Simulation summary

With r2SCAN+rVV10, we obtain for C13H17NO2Se (P-1, No. 2) a me* of 5.60 m_0.
Calculations on HfTa4Nb2 (Ama2, No. 40) with r²SCAN yield a Re(ε) at 633 nm of -9.6 and an ε2 at 633 nm of 29.
Calculations on NaBaPuCl6 (P-31c, No. 163) with r2SCAN+U yield a magnitude of the Pu spin magnetic moment with spin-orbit coupling of 4.56 μ_B and a total spin mag. moment incl. SO coupling of 4.85 μB per formula unit.
With r2SCAN+rVV10, we obtain for CsGdSiS4 (P212121) a band-gap shift per unit pressure of 24.6 meV/GPa, a computed bandgap volume deformation potential αV of -0.67 eV, a computed change in the smallest direct energy gap per unit volumetric strain of -0.74 eV, a d ln M/d ln V of 0.00 and a bulk modulus of 27.0 GPa.